First-principles data

## YZrAl4 in F-43m, no. 216
SOGGA results
bulk modulus B_0: 103 GPa

## MgLa2 in Cmcm, no. 63, +1% biaxial (001) strain at constant perpendicular cell length
r²SCAN results
remark: without LO-TO splitting
highest optical phonon frequency at Γ: 195 cm-1

## NbW4 in I4/m
HSE results
ΔE_f: -0.05 eV/atom

## ordered SnS1.75Te0.25 in R3m, no. 160
r2SCAN+SOC results
electron band mass: 0.40 m_e

## BiNbO4 in Cmc21
WC results
remark: doubtful: it includes the strain energy of another functional's geometry
ΔE_f: -2.16 eV/atom

## Rb2PdS2 in Immm, +1% uniaxial strain along [100]
PBEsol+DMFT results
theoretical band-gap energy: 1.50 eV

## boron nitride in Fmm2, no. 42
rVV10 results
lowest zone-centre optic mode frequency (negative when imaginary): 750.0 cm-1

## AlGa2NO7 in Cm
GGA-PBEsol results
remark: without LO-TO splitting
highest optical phonon frequency at Γ: 1372 cm-1